First-principles data

Within harmonic transition-state theory on r2SCAN+rVV10//rev-vdW-DF2, the decomposition of surface-bound CH3CH2OH to surface-bound CH3CH2O and H on Mo(110) with 2.9 coadsorbed (CH3)3CN per nm² (1.75 nm² cell) (remark: the same calculation in rev-vdW-DF2 missed its lab check on clean surfaces' barriers; any barrier to entering the layer is left out) is found to have a log10 of the reactive uptake coefficient at 300 °C, excluding site blocking by the layer of -0.9.

the reaction Ru(hfac)2(CO)2* → Ru(hfac)(CO)2* + hfac* on Ru(0001) precovered with 3.8 NH per nm² (1.59 nm² cell, hfac: hexafluoroacetylacetonate) was studied in harmonic transition-state theory on optB88-vdW//rev-vdW-DF2 (remark: the same calculation in rev-vdW-DF2 missed its lab check on clean surfaces' barriers; any barrier to entering the layer is left out; DFT didn't follow the whole path; may be too fast, as any rise to the separated fragments isn't counted), where its log10 of the reactive uptake coefficient at 300 °C, excluding site blocking by the layer equals 0.0.